compound; space group; case; method; remark; result
BeCdHgS₃(112̄0) surface; P3m1, no. 156; 5.8 Å thick; HSE06 hybrid DFT; -; VBM depth below vacuum 6.47 eV
Mg2Sn5; P4/mbm; -; r2SCAN+rVV10; doubtful; electronic DOS in a window of about ±0.4 eV centered on the Fermi energy 0.429 states/eV per atom